DFT results

Task: estimate the hybrid DFT (HSE06) result for Pb2Cd2S3Te [R3m].
Answer: a-axis lattice constant 4.258 Å, c 48.84 Å, density 5.606 g/cm^3 and average nearest-neighbor distance 2.710 Å

Task: estimate the HSE06+D3 result for C4H6Cl10Ge4 [P-1] (+1% uniaxial strain along [010]).
Answer: a-axis lattice constant 6.369 Å, lattice parameter b 8.641 Å, c 9.335 Å, density 2.336 g/cm^3, average nearest-neighbor distance 1.669 Å and shortest bond length from C to its first coordination sphere 1.093 Å

Task: estimate the DFT (PBEsol) result for MnPt2Co3 [C2/m] (+1.5% axial strain in the [010] direction).
Answer: a-axis lattice constant 8.195 Å, lattice parameter b 3.721 Å, c 5.169 Å, density 13.84 g/cm^3, average nearest-neighbor distance 2.564 Å and shortest bond length from Mn to its first coordination sphere 2.564 Å

Q: What does DFT (PBEsol) give for sodium trichloride (NaCl3) [R-3m] (+0.5% axial strain in the [1-100] direction) (remark: doubtful)?
A: The a-axis lattice constant is 4.378 Å.

Q: What does DFT (PBEsol) give for Fe4Ir [I4/m]?
A: The a-axis lattice constant is 6.446 Å, the c is 2.835 Å, the density is 11.72 g/cm^3, the average nearest-neighbor distance is 2.459 Å, the shortest bond length from Ir to its first coordination sphere is 2.537 Å and the maximum first-shell bond length around iridium is 2.835 Å.

Q: What does hybrid DFT (HSE06) give for Mg4WTe3O16 [C2] ((001) in-plane biaxial strain of -1%)?
A: The a-axis lattice constant is 9.290 Å, the lattice parameter b is 11.12 Å, the c is 6.690 Å, the density is 5.898 g/cm^3, the average nearest-neighbor distance is 1.894 Å and the shortest bond length from Te to its first coordination sphere is 1.832 Å.

Task: estimate the DFT (PBEsol) result for CoNi5O8 [F-43m] ((111) in-plane biaxial strain of -2%) (remark: doubtful).
Answer: a-axis lattice constant 7.990 Å, density 6.262 g/cm^3, average nearest-neighbor distance 1.872 Å, shortest bond length from Ni to its first coordination sphere 1.859 Å, maximum first-shell bond length around nickel 1.937 Å and ε⊥ (normal to the (111) plane) 2.150 %

Task: estimate the DFT (r2SCAN) result for La2Pt [Pnma].
Answer: a-axis lattice constant 7.394 Å, lattice parameter b 5.098 Å, c 9.201 Å, density 9.056 g/cm^3 and average nearest-neighbor distance 2.904 Å

Task: estimate the DFT (r2SCAN) result for CoWP2 [P63/mmc].
Answer: a-axis lattice constant 3.291 Å, c 11.15 Å, density 9.680 g/cm^3 and average nearest-neighbor distance 2.307 Å

Task: estimate the hybrid DFT (HSE06) result for SrPbHf2O6 [Imm2] ((100) in-plane biaxial strain of +0.75%).
Answer: a-axis lattice constant 5.758 Å, lattice parameter b 8.181 Å, c 5.857 Å, density 9.000 g/cm^3, average nearest-neighbor distance 2.169 Å and shortest bond length from O to its first coordination sphere 2.067 Å

Q: What does HSE06+D3 give for C4H20B4Cl2N2O6 [P-1] (+2.4% uniaxial strain along [010])?
A: The a-axis lattice constant is 5.198 Å, the lattice parameter b is 8.765 Å, the c is 9.181 Å, the density is 1.408 g/cm^3, the average nearest-neighbor distance is 1.152 Å and the shortest bond length from H to its first coordination sphere is 0.981 Å.

Task: estimate the PBE+U result for CaVB3O7 [Cmme].
Answer: a-axis lattice constant 8.035 Å, lattice parameter b 11.93 Å and c 4.602 Å

Task: estimate the rev-vdW-DF2 result for PAt3 [R-3] ((0001) in-plane biaxial strain of +0.75%).
Answer: a-axis lattice constant 7.230 Å, c 20.10 Å and density 7.237 g/cm^3

Q: What does DFT (r2SCAN) give for Ta2NbMo3 [I4/mmm]?
A: The a-axis lattice constant is 4.549 Å, the c is 19.35 Å, the density is 12.32 g/cm^3, the average nearest-neighbor distance is 2.785 Å, the shortest bond length from Nb to its first coordination sphere is 2.786 Å and the maximum first-shell bond length around niobium is 2.789 Å.

Task: estimate the DFT (r2SCAN) result for WCo4Ti5 [P4/mmm].
Answer: a-axis lattice constant 3.031 Å

Q: What does r2SCAN+D3(BJ) give for HfZrTaS6 [P3m1] (at 0.5 GPa)?
A: The a-axis lattice constant is 3.544 Å, the c is 17.41 Å, the density is 5.636 g/cm^3, the average nearest-neighbor distance is 2.517 Å, the shortest bond length from Hf to its first coordination sphere is 2.515 Å and the maximum first-shell bond length around hafnium is 2.518 Å.

Q: What does r2SCAN+rVV10 give for Pb5GeO8 [P-1] (+2% biaxial strain in the (001) plane)?
A: The a-axis lattice constant is 5.333 Å, the lattice parameter b is 5.567 Å, the c is 7.850 Å, the density is 9.057 g/cm^3, the average nearest-neighbor distance is 2.050 Å and the shortest bond length from Pb to its first coordination sphere is 2.109 Å.

Task: estimate the hybrid DFT (HSE06) result for Rb3ClBr2 [P-3m1].
Answer: a-axis lattice constant 4.854 Å, c 11.91 Å, density 3.086 g/cm^3 and average nearest-neighbor distance 3.418 Å

Q: What does HSE06+D3 give for carbon ditelluride (CTe2) [Pbcn] ((001) in-plane biaxial strain of -0.8%)?
A: The a-axis lattice constant is 6.575 Å, the lattice parameter b is 8.502 Å, the c is 8.219 Å, the density is 3.863 g/cm^3, the average nearest-neighbor distance is 1.895 Å and the shortest bond length from C to its first coordination sphere is 1.895 Å.

Task: estimate the DFT (r2SCAN) result for TiTaNbN3 [P3m1] (at 6 GPa).
Answer: a-axis lattice constant 3.035 Å, c 7.630 Å, density 9.925 g/cm^3, average nearest-neighbor distance 2.144 Å, shortest bond length from N to its first coordination sphere 2.103 Å and maximum first-shell bond length around nitrogen 2.227 Å

Q: What does hybrid DFT (HSE06) give for Cd3HgTe4 [Fmm2]?
A: The a-axis lattice constant is 9.279 Å, the lattice parameter b is 9.281 Å, the c is 13.13 Å, the density is 6.156 g/cm^3 and the average nearest-neighbor distance is 2.842 Å.

Q: What does DFT (r2SCAN) give for ZrIrCuIn [F-43m]?
A: The a-axis lattice constant is 6.476 Å, the density is 11.29 g/cm^3 and the average nearest-neighbor distance is 2.804 Å.

Task: estimate the DFT (r2SCAN) result for TiAlB4 [P6/mmm] ((11-20) in-plane biaxial strain of +3%).
Answer: a-axis lattice constant 3.066 Å, c 13.45 Å, density 3.645 g/cm^3, average nearest-neighbor distance 1.958 Å, shortest bond length from B to its first coordination sphere 1.741 Å and maximum first-shell bond length around boron 1.783 Å

Q: What does DFT (r2SCAN) give for ZrPd2NiSi4 [Pm]?
A: The a-axis lattice constant is 5.647 Å, the lattice parameter b is 3.706 Å, the c is 5.802 Å, the density is 6.631 g/cm^3, the average nearest-neighbor distance is 2.397 Å and the cell angle beta (conventional cell) is 101.6 °.